| compound | symmetry | functional | result |
|---|---|---|---|
| YB (yttrium boride) | Cmcm | DFT-r2SCAN | DOS near EF (about ±0.4 eV) 0.630 states/eV per atom |
| Pt3 S2 Se2 Te2 | C2/m | DFT-HSE06 | DOS near EF (about ±0.2 eV) 0.132 states/eV per atom |